Simulation summary

cubic Ta in Im-3m, interstitial B at the 1/2⟨111⟩ 71° mixed dislocation, b = 1/2⟨111⟩, line direction ⟨111⟩, slip plane (110), defect spacing of 8.5 Å along the line; PBEsol; distance from B to its nearest atom (in the bulk): 2.09 Å; Löwdin charge of B (in the bulk): -0.80 e